{"formula": "Sr2CuO2Cl2", "sg": "I4/mmm", "case": "at 300 K", "xc": "r2SCAN", "lattice thermal conductivity [W/m·K]": 4.1, "κL (isotopically pure) [W/m·K]": 4.2, "κ_lat (grain size 100 nm) [W/m·K]": 3.3, "thermal diffusivity due to phonons [mm²/s]": 1.9, "volumetric heat capacity at constant volume [MJ/(m³ K)]": 2.11, "heat-capacity-weighted mean anharmonic linewidth relative to frequency (%)": 2.5}
{"formula": "YAu2(SO4)4", "sg": "C2/m", "case": "at 600 K", "xc": "r2SCAN", "κL,a [W/m·K]": 1.1, "κ_lat (b axis) [W/m·K]": 1.8, "lattice thermal conductivity along the c axis [W/m·K]": 0.96}